First-principles data

B3LYP-D4/C-PCM with no outer waters gives [MoO(C3H2O4)(H2O)3] (solvent: water) (distorted octahedral, singlet, ligand bound by 2 carboxyl O; ligand, in any protonation state: malonate) a highest vibrational wavenumber in the harmonic approximation of 3830 cm⁻¹.
B3LYP-D4/C-PCM with no outer waters gives the aqueous [Sn(C3H4N2)2(H2O)3]²⁺ ion (roughly square pyramidal, singlet, ligand bound by 2 ring N, protonated at ring N ×2; ligand, in any protonation state: pyrazole) a highest vibrational wavenumber in the harmonic approximation of 3844 cm⁻¹.